Calculated properties

Crystal & System & Theory & Result \\
\hline
otherwise H-covered Si(110) & reaction SiH4(g) → SiH3* + H* (dissociative adsorption; SiH3 goes to the Ge atom and H to the Si atom) at two bonded surface atoms (bare Si and bare Ge), 1.25 nm² cell & r²SCAN+rVV10 & d(Si–Ge) at the TS (bond formed) 2.86 Å; d(H–Si) at the TS (bond formed) 1.58 Å; TS bond length of the Si–H bond that is cleaved 1.80 Å; lower bound on the size of the imaginary frequency along the reaction coordinate at the TS 215 cm-1 \\
otherwise chlorine-terminated Ge(001) 2x1 surface & reaction Si3H8(g) → Si2H5* + SiH3* (dissociative adsorption) at the two atoms of one dimer (bare Ge and bare Ge), slab model with a 2.56 nm² lateral cell & r²SCAN+rVV10 & distance between Si and Ge at the transition state, the shorter of two bonds the reaction forms 2.82 Å; TS bond distance Si-Ge, longer of the two bonds formed in the reaction 3.28 Å; R(Si-Si) in the transition-state geometry, bond broken 2.62 Å; lower bound on the size of the imaginary frequency along the reaction coordinate at the TS 49 cm-1 \\